Calculated properties

- CH3CH(CH3)OH* → CH3CH(CH3)O* + H* on Cp-precovered Ir(111) (1.9 Cp/nm²), 1.61 nm² of surface per periodic cell: optB88-vdW//rev-vdW-DF2 (remark: the same calculation in rev-vdW-DF2 missed its lab check on clean surfaces' barriers; the layer has a lower arrangement that the search missed; any barrier to entering the layer is left out) ETS relative to the gas-phase reactant -0.17 eV
- bond scission SiHCl3* → SiHCl2* + Cl* on Ni/Si-terminated NiSi(111) bearing 1.9 coadsorbed dimethylaminopropoxide (dmap) per nm², 1.54 nm² cell, dmap: 1-dimethylamino-2-propoxide: optB88-vdW//rev-vdW-DF2 (remark: the same calculation in rev-vdW-DF2 missed its lab check on clean surfaces' barriers; the layer has a lower arrangement that the search missed; any barrier to entering the layer is left out; the saddle is mainly another motion than the bond's breaking) ETS relative to the gas-phase reactant -0.15 eV
- RuF5* → RuF4* + F* on H-precovered, Al-terminated RuAl(100) (14.9 H/nm²), 1.07 nm² of surface per periodic cell: RPBE//rev-vdW-DF2 (remark: the layer rearranges into a higher form than its reference, and a lower one may exist; any barrier to entering the layer is left out) ETS relative to the gas-phase reactant -7.24 eV
- conversion of one adsorbed N2H4 to 2 adsorbed NH2 species on the rhodium (211) surface precovered by CH2CHCH2 at an areal density of 2.8 per nm², 1.07 nm² of surface per periodic cell: r²SCAN+rVV10//rev-vdW-DF2 (remark: the same calculation in rev-vdW-DF2 missed its lab check on clean surfaces' barriers; any barrier to entering the layer is left out; the slab's lower magnetic state isn't used) ETS relative to the gas-phase reactant -0.92 eV
- reaction H2* → 2 H* on Si-terminated Mo3Si(110) precovered with 17.7 H per nm², 1.35 nm² of surface per periodic cell: RPBE//rev-vdW-DF2 (remark: the layer rearranges into a higher form than its reference, and a lower one may exist; the search may have missed a lower arrangement of the layer) ETS relative to the gas-phase reactant 0.56 eV, ΔEa,app (covered − clean), with gas-phase reference states 0.47 eV
- surface reaction H2O_ads → OH_ads + H_ads on Mo(321) with 2.7 × 10¹⁴ cm⁻² of preadsorbed CH2CHCH2, 1.11 nm² of surface per periodic cell: rev-vdW-DF2 (remark: this method missed its lab check on clean surfaces' barriers; any barrier to entering the layer is left out) ETS relative to the gas-phase reactant -0.31 eV
- reaction Ru(dmpd)2* → Ru(CH3C(CH)CHC(CH2)CH3)(dmpd)* + H* on Ru(0001) precovered with 5.0 H per nm², 1.59 nm² cell, dmpd: 2,4-dimethylpentadienyl: RPBE//rev-vdW-DF2 (remark: the search may have missed a lower arrangement of the layer; any barrier to entering the layer is left out) ETS relative to the gas-phase reactant 1.48 eV
- surface step IrCl(CO)3(ads) → IrCl(CO)2(ads) + CO(ads) on Al/Ir-terminated IrAl(110) with a preadsorbed C2H5 coverage of 3.9 nm⁻², 1.02 nm² of surface per periodic cell: rev-vdW-DF2 (remark: this method missed its lab check on clean surfaces' barriers; any barrier to entering the layer is left out) ETS relative to the gas-phase reactant -2.54 eV
- reaction Ru(CO)4* → Ru(CO)3* + CO* on Ru/Si-terminated CsCl-type RuSi(110) precovered with 16.5 Ru per nm², 0.97 nm² of surface per periodic cell: r²SCAN+rVV10//rev-vdW-DF2 (remark: the same calculation in rev-vdW-DF2 missed its lab check on clean surfaces' barriers; the program warned about an electronic state) ETS relative to the gas-phase reactant -6.29 eV
- the reaction Nb(CH3)3Cl2* → Nb(CH2)(CH3)2Cl2* + H* on Si-terminated NbSi2(10-12) precovered with 13.7 Si per nm², 1.53 nm² cell: RPBE//rev-vdW-DF2 (remark: the layer has a lower arrangement that the search missed) ETS relative to the gas-phase reactant 1.38 eV
- the reaction Ti(N(CH3)2)2Cl2* → Ti(CH3NCH2)(N(CH3)2)Cl2* + H* on Al-terminated Al3Ti(110) precovered with 17.1 H per nm², 1.4 nm² cell: r²SCAN+rVV10//rev-vdW-DF2 (remark: the same calculation in rev-vdW-DF2 missed its lab check on clean surfaces' barriers; the barrier may be far too high, as the path may not begin at the reactant's lowest pose; the layer rearranges into a higher form than its reference, and a lower one may exist; the search may have missed a lower arrangement of the layer; the barrier may be too low, as DFT didn't follow the whole path) ETS relative to the gas-phase reactant -0.16 eV, ΔEa,app (covered − clean), with gas-phase reference states 0.46 eV
- fragmentation of surface-bound Al(CH3)2Cl into Al(CH3)Cl and CH3 adsorbates on Al-terminated Al3Ta(110) after preadsorption of 15.1 × 10¹⁴ F atoms/cm², 1.4 nm² of surface per periodic cell: r²SCAN+rVV10//rev-vdW-DF2 (remark: the same calculation in rev-vdW-DF2 missed its lab check on clean surfaces' barriers; the layer has a lower arrangement that the search missed; the saddle has no imaginary mode on a rigid slab; the surface itself rearranges; counts from the reactant's rearranged layer; the search may have missed a lower arrangement of the layer; may include a further rebuilding of the surface; any barrier to entering the layer is left out) ETS relative to the gas-phase reactant -0.13 eV
- the reaction Si2Cl6* → SiCl2SiCl3* + Cl* on Co/Si-terminated CoSi(100) precovered with 3.4 CO per nm², 1.17 nm² cell: optB88-vdW//rev-vdW-DF2 (remark: the same calculation in rev-vdW-DF2 missed its lab check on clean surfaces' barriers; any barrier to entering the layer is left out) ETS relative to the gas-phase reactant -1.14 eV
- reaction Ti(CH3)2Cp2* → Ti(CH3)Cp2* + CH3* on Si-terminated C54-TiSi2(111) precovered with 17.6 Ti per nm², 1.82 nm² of surface per periodic cell: rev-vdW-DF2 (remark: this method missed its lab check on clean surfaces' barriers; the program warned about an electronic state; a lower path, on which other bonds change too, may exist; only an estimate, as no saddle converged) ETS relative to the gas-phase reactant -2.38 eV
- reaction WOCl4* → WOCl3* + Cl* on Si-terminated tetragonal WSi2(112) precovered with 4.8 CH3 per nm², 1.24 nm² of surface per periodic cell: rev-vdW-DF2 (remark: this method missed its lab check on clean surfaces' barriers; the surface itself rearranges; the layer rearranges into a higher form than its reference, and a lower one may exist; DFT didn't follow the whole path) ETS relative to the gas-phase reactant 0.75 eV
- SiH3N(CH3)2* → SiH2N(CH3)2* + H* elementary reaction on Si-terminated PtSi ((011) facet, axes b < a < c) with an Cl precoverage of 6.3 per nm², 1.58 nm² of surface per periodic cell: RPBE//rev-vdW-DF2 ETS relative to the gas-phase reactant 2.50 eV
- the reaction Al(CH3)2Cl* → Al(CH3)Cl* + CH3* on Al-terminated θ-CuAl2(001) precovered with 2.2 hfac per nm², 1.83 nm² cell, hfac: hexafluoroacetylacetonate: r²SCAN+rVV10//rev-vdW-DF2 (remark: the same calculation in rev-vdW-DF2 missed its lab check on clean surfaces' barriers; the layer has a lower arrangement that the search missed; counts from the reactant's rearranged layer; the top may be too high, as its layer is in a higher form than the reactant's; the search may have missed a lower arrangement of the layer) ETS relative to the gas-phase reactant -0.55 eV
- the reaction RhF6* → RhF5* + F* on Si-terminated MnP-type RhSi(011) (axes b < a < c) precovered with 7.6 Cl per nm², 1.58 nm² cell: RPBE//rev-vdW-DF2 (remark: the layer rearranges into a higher form than its reference, and a lower one may exist; any barrier to entering the layer is left out) ETS relative to the gas-phase reactant -2.16 eV
- the reaction Ni(CO)4* → Ni(CO)3* + CO* on Al/Ni-terminated NiAl(110) precovered with 5.3 CH3 per nm², 0.94 nm² cell: rev-vdW-DF2 (remark: this method missed its lab check on clean surfaces' barriers; any barrier to entering the layer is left out) ETS relative to the gas-phase reactant -1.48 eV
- the reaction CoCp(CO)2* → Co(CO)2* + (Cp)* on Si-terminated CoSi2(111) precovered with 2.0 (Cp) per nm², 1.49 nm² cell: r²SCAN+rVV10//rev-vdW-DF2 (remark: the same calculation in rev-vdW-DF2 missed its lab check on clean surfaces' barriers; the layer rearranges into a higher form than its reference, and a lower one may exist; the search may have missed a lower arrangement of the layer; any barrier to entering the layer is left out; DFT didn't follow the whole path) ETS relative to the gas-phase reactant 0.36 eV
- TaI5* → TaI4* + I* on Ta-precovered, Si-terminated TaSi2(10-12) (17.7 Ta/nm²), 1.53 nm² of surface per periodic cell: optB88-vdW//rev-vdW-DF2 (remark: the same calculation in rev-vdW-DF2 missed its lab check on clean surfaces' barriers; the layer has a lower arrangement that the search missed; the surface itself rearranges; only an estimate, as no saddle converged; a reactant or product has no intact minimum) ETS relative to the gas-phase reactant -7.83 eV
- reaction SiH4* → SiH3* + H* on Si-terminated tetragonal MoSi2(112) precovered with 9.7 CO per nm², 1.24 nm² of surface per periodic cell: rev-vdW-DF2 (remark: this method missed its lab check on clean surfaces' barriers; the layer has a lower arrangement that the search missed; the surface itself rearranges; may include a further rebuilding of the surface; the top lies below the separated reactants or products) ETS relative to the gas-phase reactant 0.66 eV
- MoCl4* → MoCl3* + Cl* on the Si-terminated Mo5Si3(110) surface: RPBE//rev-vdW-DF2 (remark: the path may not begin at the reactant's pose; it probably has a faster way to split) ETS relative to the gas-phase reactant -1.76 eV
- SiCl4* → SiCl3* + Cl* elementary reaction on Si-terminated IrSi ((011) facet, axes b < a < c) with an Ir precoverage of 19.1 per nm², 1.57 nm² of surface per periodic cell: r²SCAN+rVV10//rev-vdW-DF2 (remark: the same calculation in rev-vdW-DF2 missed its lab check on clean surfaces' barriers) ETS relative to the gas-phase reactant -0.58 eV